Crystal & Space group & Theory & Result \\
\hline
antiperovskite La3AlC & - & r²SCAN & lightness in the CIE L*a*b* color space 77; a* 4; CIE 1976 b* coordinate 4; chroma C* 6 \\
MgZn3 & Pmmn, orthorhombic & r²SCAN & lightness in the CIE L*a*b* color space 91; a* 1; CIE 1976 b* coordinate -1; chroma C* 1 \\
MAX-phase Sc2GaC & - & r²SCAN & electric field gradient (EFG) V_zz at scandium nuclei 0.92 ×10²¹ V/m²; asymmetry parameter η of the Sc EFG tensor 0.00; magnitude of the Sc quadrupole coupling constant 4.90 MHz; highest nuclear quadrupole resonance frequency of scandium 1.05 MHz; electric field gradient (EFG) V_zz at gallium nuclei -20.3 ×10²¹ V/m²; asymmetry parameter η of the Ga EFG tensor 0.00 \\
Y11Sn10 & I4/mmm, tetragonal & r²SCAN & Y 4d contribution to N(E_F) in states per eV per Y atom 0.86; Sn 5s contribution to N(E_F) in states per eV per Sn atom 0.018; Sn 5p contribution to N(E_F) in states per eV per Sn atom 0.21 \\
Rh6Ir2Cu & C2/m & r²SCAN & imaginary part of the interband dielectric function at 3 eV 17; imaginary part of the interband dielectric function at 5 eV 4.5 \\
YbGa2 & P63/mmc, hexagonal & r²SCAN & bulk modulus B 65 GPa \\
Y3Au4Ge2 & C2/m, monoclinic & r²SCAN & imaginary part of the interband dielectric function at 0.5 eV 31; imaginary part of the interband dielectric function at 0.75 eV 35; imaginary part of the interband dielectric function at 1 eV 49; imaginary part of the interband dielectric function at 1.25 eV 36; imaginary part of the interband dielectric function at 1.5 eV 27; imaginary part of the interband dielectric function at 2 eV 17 \\
Cs2Na(CO3)2 & R-3m & r²SCAN & g(E_F) 0.74 per eV per atom \\
CuAu8Ge2 & C2/m, monoclinic & r²SCAN & lightness in the CIE L*a*b* color space 85; a* 1; CIE 1976 b* coordinate 5; chroma C* 5 \\
YCo2Al10 & Cmcm, orthorhombic & r²SCAN & shortest Co–Al bond length 2.50 Å; Al–Al nearest-neighbor distance 2.58 Å; shortest Y–Al bond length 3.08 Å \\
Cu2AsSe2S & Cmc21, orthorhombic & r²SCAN & E_f -0.18 eV/atom \\
Ti2AsTe6 & C2/m, monoclinic & r2SCAN+rVV10 & free-carrier plasma frequency 2.08 eV; root-mean-square Fermi velocity 3.58 ×10⁵ m/s; bulk resistivity × electron mean free path 45.1 ×10⁻¹⁶ Ω m²; smallest principal plasma frequency 1.26 eV; ω_p,max 2.94 eV; ρλ product along the best axis 25.2 ×10⁻¹⁶ Ω m² \\
KZnPuBr6 & P-31c, trigonal & r2SCAN+U & mean net atomic charge of K from Bader analysis 0.87 e; mean net atomic charge of Zn from Bader analysis 1.11 e; mean net atomic charge of Pu from Bader analysis 1.96 e; mean net atomic charge of Br from Bader analysis -0.66 e \\
Ba2Pt6AsP & R-3m, rhombohedral & r²SCAN & bulk modulus B 125 GPa \\
Mg6Bi3Sb & Cmc21, orthorhombic & r2SCAN + SOC & spin-splitting energy ΔE (VB) 0.00 meV; spin-splitting parameter α of the valence band 0.28 eV Å; SOC-induced conduction-band spin splitting 0.00 meV \\
Cu2Cd3P10 & R3m, rhombohedral & r²SCAN & energy offset between the first and second valence bands 0.00 eV \\